{"formula": "a Si dangling bond (backed by two O and one Si) near the interface of SiO2 on Si(001) (model 2)", "case": "0.9 Å into the amorphous SiO2 from interface 1, total charge 0, reaction: Si-H → H in one of that atom's back bonds", "xc": "HSE06 hybrid DFT", "remark": "one path at one site in one model; the bonds that change differ from those named; this method missed its lab check", "forward reaction barrier [eV]": 2.52, "backward barrier [eV]": 1.29, "total-energy change from initial to final state [eV]": 1.23}
{"formula": "silicon dangling bond backed by two Si and one O near the interface of SiO₂ on Si₀.₇₅Ge₀.₂₅(001) biaxially strained to Si", "case": "0.7 Å into the Si0.75Ge0.25 from interface 2, total charge 0, reaction: Si-H → bare Si + H in a nearby bond", "xc": "RPBE", "remark": "one path at one site in one model; the same calculation in HSE06 missed its lab check", "forward reaction barrier [eV]": 2.65, "backward barrier [eV]": 0.68, "total-energy change from initial to final state [eV]": 1.97}